Calculated properties

Within hybrid DFT (HSE06), an O vacancy with added H near the interface of nitrided SiO2 on the polar faces of 4H-SiC (0.6 Å into the amorphous SiO2 from interface 2, the C face, (000-1), of 4H-SiC against nitrided SiO2) (remark: one site in one model; its depth differs with its charge) is found to have a net spin moment (charge state -1) of 0.00 μB, a length of the H atom's shortest bond, to Si (charge state -1) of 1.474 Å and an intrinsic atomic orbital (IAO) charge of the H atom (charge state -1) of -0.20 e.